When Sc4GeSe3 (space group I4/mmm) is calculated with r2SCAN, the √⟨u²⟩ per Cartesian component for Sc at 0 K is 0.048 Å, the √⟨u²⟩ per Cartesian component for Ge at 0 K is 0.039 Å and the √⟨u²⟩ per Cartesian component for Se at 0 K is 0.040 Å.
When MgMnSiO5 (space group P-1) is calculated with r2SCAN+U, the √⟨u²⟩ per Cartesian component for Mg at 0 K is 0.061 Å, the √⟨u²⟩ per Cartesian component for Mn at 0 K is 0.034 Å, the √⟨u²⟩ per Cartesian component for Si at 0 K is 0.039 Å and the √⟨u²⟩ per Cartesian component for O at 0 K is 0.053 Å.